Calculated properties

| Compound | Space group | System | Method | Remark | CQ(⁷⁵As) [MHz] | net unpaired spin inside the atomic Voronoi polyhedron [electrons] |
|---|---|---|---|---|---|---|
| zinc blende gallium monoarsenide | F-43m | defect pair of a Ga vacancy and As on the Ga site, charge 0, spin 1/2, about C1 symmetry, nucleus: As with 4 As at 2.48 Å, part of the defect, 4.67 Å from the atom with the most spin | PBEsol on HSE06 geometries | probably depends on the cell's size | -42.9 | 0.000 |